Calculated properties

Within DFT (r2SCAN), tetragonal GaAl2N3 (P4/nmm) (+2.4% equibiaxial strain in (110)) is found to have a strain perpendicular to the (110) plane of -1.897 %.
tetragonal ZrS (P4/nmm) (+1.6% equibiaxial strain in (110)) was studied in DFT (r2SCAN), where its strain perpendicular to the (110) plane equals -0.506 %.
tetragonal Mo2IrSi3 (P4/mmm) (+1% equibiaxial strain in (110)) was studied in DFT (r2SCAN), where its strain perpendicular to the (110) plane equals -1.084 %.
tetragonal Ba3Lu2O7 (I4/mmm) (+1% equibiaxial strain in (110)) was studied in DFT (r2SCAN), where its strain perpendicular to the (110) plane equals -0.758 %.
Within DFT (r2SCAN), Ta2Si (I4/mcm) (-1.2% biaxial strain in the (110) plane) is found to have a strain perpendicular to the (110) plane of 0.863 %.
Within DFT (r2SCAN), TiWCu (P4/nmm) (+1.2% biaxial strain in the (110) plane) is found to have a strain perpendicular to the (110) plane of -0.940 %.
Within hybrid DFT (HSE06), chalcopyrite CuAlS2 (I-42d) (-3% equibiaxial strain in (110)) is found to have a strain perpendicular to the (110) plane of 2.530 %.
tetragonal HfTi3Mo2Pt2 (I4mm) (+2.4% equibiaxial strain in (110)) was studied in DFT (r2SCAN), where its strain perpendicular to the (110) plane equals -2.373 %.
AgGa3As2Se2 (P-4m2) (+1.2% biaxial strain in the (110) plane) was studied in hybrid DFT (HSE06), where its strain perpendicular to the (110) plane equals -1.275 %.